DFT results

Formula  Symmetry  Theory  G-modulus [GPa]  Tensile modulus [GPa]  Negative ratio of transverse to axial strain  Density ρ [g/cc]  Hydrostatic bulk modulus [GPa]  Ranganathan–Ostoja-Starzewski anisotropy index
triclinic C5H16CdCl2O9P2  P-1  r2SCAN+rVV10  7.5  19.3  0.28  2.17  13.7  1.1
orthorhombic Sr2Ag3  Immm  r2SCAN meta-GGA  13.1  35.6  0.36  6.03  40.6  4.0
tetragonal Mn3Rh4Sb  I4/mmm  r2SCAN meta-GGA  90.4  233  0.29  9.87  185  0.38
orthorhombic Ag2TeS  Cmc21  r2SCAN+rVV10  8.8  24.9  0.42  6.43  47.1  7.5